## CdTe in F-43m, in uniaxial strain normal to (100), lateral lattice held
DFT (r2SCAN) results
volume change at 1.2% tensile strain: 1.2 %
volume change at 3% tensile strain: 3.0 %
volume change at 6% tensile strain: 6.0 %
volume change at 9% tensile strain: 9.0 %
volume change at 12% tensile strain: 12.0 %
volume change at 15% tensile strain: 15.0 %

## Ag₃Sn in Pmmn, D0a with b < c < a, relaxed shear, slip plane (001), shear direction [010]
DFT (r2SCAN) results
volume strain εV under 1.4% applied shear strain: 0.0 %
volume strain εV under 3.5% applied shear strain: 0.1 %
volume strain εV under 7% applied shear strain: 0.3 %
volume strain εV under 8.8% applied shear strain: 0.4 %
volume strain εV under 10.5% applied shear strain: 0.5 %
volume strain εV under 12.2% applied shear strain: 0.7 %

## InP (indium phosphide) in P6₃mc, WZ, [101̄0] tension, other σij = 0
DFT (r2SCAN) results
volume change at 15% tensile strain: 7.6 %
volume change at 17.5% tensile strain: 9.0 %
volume change at 18.4% tensile strain: 9.6 %
volume change at 20% tensile strain: 10.8 %
volume change at 22.5% tensile strain: 13.4 %